crystal; system; functional; remark; result
NH2/NH-terminated amorphous Si3N4 (4.3 NH2/nm², 4.3 NH/nm²); "MoO2Cl2 adsorbed on a full inhibitor layer of 2,2,6,6-tetramethyl-3,5-heptanedione (enol) (bound by Hthd + NH2* → C11H19O2* + NH3; 1.7 per nm²), less one molecule per cell,, 1.16 nm² cell"; transition-state theory on HSE06-D3(BJ)//r²SCAN+rVV10; "not checked against measurements; one patch of a glass that a learned potential made; the reference layer relaxed to a lower form; the slab has a lower form; with estimated vibrations"; "Arrhenius E_des for intact molecular desorption at 400 °C 1.35 eV; decadic logarithm of the molecular desorption rate constant in s⁻¹ at 250 °C 4.4; decadic logarithm of the molecular desorption rate constant in s⁻¹ at 400 °C 7.3; decadic logarithm of the molecular desorption rate constant in s⁻¹ at 550 °C 9.1"
amorphous MoO3 with 4.1 OH/nm² (model of the native oxide on Mo); "MoCl5 adsorbed on a full inhibitor layer of butanethiol (bound by BuSH + OH* → C4H9S* + H2O; 4.1 per nm²), less one molecule per cell,, 1.46 nm² cell"; transition-state theory on r²SCAN+rVV10; "not checked against measurements; one patch of a glass that a learned potential made; with estimated vibrations"; "Arrhenius E_des for intact molecular desorption at 400 °C 0.79 eV; log10 of the frequency factor for molecular desorption in s⁻¹ at 400 °C 17.8; decadic logarithm of the molecular desorption rate constant in s⁻¹ at 250 °C 10.2; decadic logarithm of the molecular desorption rate constant in s⁻¹ at 400 °C 11.9; decadic logarithm of the molecular desorption rate constant in s⁻¹ at 550 °C 13.0"
Ru(0001), with a quarter layer of O in hcp hollows (2×2); bis(ethylcyclopentadienyl)ruthenium adsorbed, 1.01 nm² cell; transition-state theory on rev-vdW-DF2//r²SCAN+rVV10; "not checked against measurements; crowded by its periodic images"; "Arrhenius E_des for intact molecular desorption at 250 °C 1.13 eV; decadic logarithm of the molecular desorption rate constant in s⁻¹ at 150 °C 4.4; decadic logarithm of the molecular desorption rate constant in s⁻¹ at 250 °C 7.0; decadic logarithm of the molecular desorption rate constant in s⁻¹ at 350 °C 8.7; decadic logarithm of the molecular desorption rate constant in s⁻¹ at 450 °C 9.9"
bare W(110); pyridine adsorbed, 1.13 nm² cell; transition-state theory on rev-vdW-DF2//r²SCAN+rVV10; this method missed its lab check on desorption; "Arrhenius E_des for intact molecular desorption at 250 °C 2.90 eV; decadic logarithm of the molecular desorption rate constant in s⁻¹ at 150 °C -16.1; decadic logarithm of the molecular desorption rate constant in s⁻¹ at 250 °C -9.5; decadic logarithm of the molecular desorption rate constant in s⁻¹ at 350 °C -5.0; decadic logarithm of the molecular desorption rate constant in s⁻¹ at 450 °C -1.8"
a-SiO2 slab with 4.1 surface OH per nm²; "Hf(NO3)4 adsorbed on a full inhibitor layer of bis(dimethylamino)dimethylsilane (bound by SiMe2(NMe2)2 + H* → SiC4H12N* + C2H7N; 2.1 per nm²), less one molecule per cell,, 1.45 nm² cell"; transition-state theory on rev-vdW-DF2//r²SCAN+rVV10; "not checked against measurements; one patch of a glass that a learned potential made; the reference layer relaxed to a lower form; the slab has a lower form; with estimated vibrations"; "Arrhenius E_des for intact molecular desorption at 250 °C 0.53 eV; decadic logarithm of the molecular desorption rate constant in s⁻¹ at 150 °C 11.3; decadic logarithm of the molecular desorption rate constant in s⁻¹ at 250 °C 12.5"
Si(100)-(2×1) surface with one OH and one H per dimer and all OH groups aligned on one side of the row; HfCl4 adsorbed, 1.18 nm² cell; transition-state theory on rev-vdW-DF2//r²SCAN+rVV10; not checked against measurements; "Arrhenius E_des for intact molecular desorption at 250 °C 0.94 eV; decadic logarithm of the molecular desorption rate constant in s⁻¹ at 150 °C 6.4; decadic logarithm of the molecular desorption rate constant in s⁻¹ at 250 °C 8.5; decadic logarithm of the molecular desorption rate constant in s⁻¹ at 350 °C 10.0; decadic logarithm of the molecular desorption rate constant in s⁻¹ at 450 °C 11.0"
clean TiN(100); 1,3-dimethylimidazol-2-ylidene adsorbed, 1.16 nm² cell; transition-state theory on r²SCAN+rVV10; not checked against measurements; "Arrhenius E_des for intact molecular desorption at 250 °C 1.47 eV; log10 of the frequency factor for molecular desorption in s⁻¹ at 250 °C 17.7; decadic logarithm of the molecular desorption rate constant in s⁻¹ at 150 °C 0.2; decadic logarithm of the molecular desorption rate constant in s⁻¹ at 250 °C 3.6; decadic logarithm of the molecular desorption rate constant in s⁻¹ at 350 °C 5.8; decadic logarithm of the molecular desorption rate constant in s⁻¹ at 450 °C 7.4"
a-HfO2 slab with 6.7 surface OH per nm²; "bis(ethylcyclopentadienyl)ruthenium adsorbed on a full inhibitor layer of acetylacetone (enol) (bound by Hacac + OH* → C5H7O2* + H2O; 3.3 per nm²), less one molecule per cell,, 1.19 nm² cell"; transition-state theory on optB88-vdW//r²SCAN+rVV10; "not checked against measurements; crowded by its periodic images; one patch of a glass that a learned potential made; with estimated vibrations"; "Arrhenius E_des for intact molecular desorption at 250 °C 0.92 eV; decadic logarithm of the molecular desorption rate constant in s⁻¹ at 150 °C 7.2; decadic logarithm of the molecular desorption rate constant in s⁻¹ at 250 °C 9.4; decadic logarithm of the molecular desorption rate constant in s⁻¹ at 350 °C 10.8"
a-Al2O3 slab with 7.2 surface OH per nm²; "Mo(CO)6 adsorbed on a full inhibitor layer of 2,2,6,6-tetramethyl-3,5-heptanedione (enol) (bound by Hthd + OH* → C11H19O2* + H2O; 1.8 per nm²), less one molecule per cell,, 1.11 nm² cell"; transition-state theory on HSE06-D3(BJ)//r²SCAN+rVV10; "not checked against measurements; one patch of a glass that a learned potential made; the slab has a lower form; with estimated vibrations"; "Arrhenius E_des for intact molecular desorption at 250 °C 0.67 eV; decadic logarithm of the molecular desorption rate constant in s⁻¹ at 150 °C 8.4; decadic logarithm of the molecular desorption rate constant in s⁻¹ at 250 °C 10.0; decadic logarithm of the molecular desorption rate constant in s⁻¹ at 350 °C 11.0"
clean molybdenum (110) surface; "MoCl5 adsorbed on a full inhibitor layer of butanethiol (bound by BuSH → C4H9S* + ½ H2; 5.9 per nm²), 1.54 nm² cell"; transition-state theory on r²SCAN+rVV10; "not checked against measurements; each molecule is taken to wait as the bound ion; it binds more strongly between the inhibitors; the adsorbed precursor is ionized, so this holds only at about one per cell; with estimated vibrations"; "Arrhenius E_des for intact molecular desorption at 400 °C 1.60 eV; log10 of the frequency factor for molecular desorption in s⁻¹ at 400 °C 16.8; decadic logarithm of the molecular desorption rate constant in s⁻¹ at 250 °C 1.4; decadic logarithm of the molecular desorption rate constant in s⁻¹ at 400 °C 4.8; decadic logarithm of the molecular desorption rate constant in s⁻¹ at 550 °C 7.0"
clean copper (111) surface; "bis(cyclopentadienyl)ruthenium adsorbed on a full inhibitor layer of butylphosphonic acid (bound by BuPO3H2 → PC4H10O3* + ½ H2; 5.4 per nm²), less one molecule per cell,, 1.48 nm² cell"; transition-state theory on optB88-vdW//r²SCAN+rVV10; "not checked against measurements; the reference layer relaxed to a lower form; with estimated vibrations"; "Arrhenius E_des for intact molecular desorption at 250 °C 0.51 eV; decadic logarithm of the molecular desorption rate constant in s⁻¹ at 150 °C 10.1; decadic logarithm of the molecular desorption rate constant in s⁻¹ at 250 °C 11.3; decadic logarithm of the molecular desorption rate constant in s⁻¹ at 350 °C 12.1"